Computed values

r²SCAN predicts that D022 VAl3 has a K0 of 132 GPa.

r²SCAN predicts that Tc4N (P2/m) has a K0 of 330 GPa.

r²SCAN gives Nb8CoSi3 (P4/mcc) a K0 of 201 GPa.

r²SCAN gives AlSbO4 (I41md) a K0 of 222 GPa.

r²SCAN gives NaCl-type InAs a K0 of 72 GPa. Experiment gives InAs (Fm-3m) a bulk modulus of 40.6 GPa (6-coordinate, high-pressure phase).

r²SCAN gives YPd2O4 (I41/a) a K0 of 175 GPa.

r²SCAN gives Er2RuIr (Fm-3m) a K0 of 143 GPa.

r²SCAN predicts that Ni4Be2Zn (I4mm) has a K0 of 193 GPa.

r²SCAN predicts that antiperovskite Mg3PN has a K0 of 100 GPa.

GGA-PBEsol predicts that Ti8VReOs2B12 (P2/m) has a K0 of 274 GPa.

r²SCAN predicts that ZnGa6GeP8 (P-42m) has a K0 of 87 GPa.

r²SCAN gives Mo2Ni3P (P63/mmc) a K0 of 272 GPa.

r²SCAN gives Sc6In2B (Fm-3m) a K0 of 70 GPa.

r²SCAN gives LaIrSiO (P4/nmm) a K0 of 106 GPa.

r²SCAN gives LiC9 (P6/mmm) a K0 of 149 GPa.

r²SCAN predicts that Ca4Pd3Pt (P4/mmm) has a K0 of 65 GPa.